DFT results

crystal & case & functional & remark & result \\
\hline
bare Ru(0001) surface & reaction [C4H7O2]* + HfCl4 → Cl* + [C4H7O2]HfCl3* at a full inhibitor layer of butanoic acid (bound by nPrCOOH → C4H7O2* + ½ H2; 6.3 per nm²), less one molecule per cell,, 1.57 nm² cell & r2SCAN+rVV10 & not checked against measurements & ΔE$_{rxn}$ (separated reactants → adsorbed products) 0.02 eV \\
step in which adsorbed CH$_{3}$CH(CH$_{3}$)N and adsorbed O react to give adsorbed CH$_{3}$C(CH$_{3}$)N and adsorbed OH on Ni(111) & - & optB88-vdW//rev-vdW-DF2 & not checked against measurements & energy of reaction with all species adsorbed separately 0.17 eV \\
surface reaction Ti(NH$_{2}$)Br$_{3}$_ads → Ti(NH$_{2}$)Br$_{2}$_ads + Br_ads on TiN(100), N/Ti termination & - & RPBE//rev-vdW-DF2 & this method puts whole depositions too far uphill & energy of reaction with all species adsorbed separately 0.62 eV \\
reaction Rh(cyclo[CH2CHCHCHCHCH])(MeCp)* → Rh(MeCp)* + cyclo[CH2CHCHCHCHCH]* on Rh(111) & - & rev-vdW-DF2 & this method puts whole depositions too far uphill & energy of reaction with all species adsorbed separately -0.40 eV \\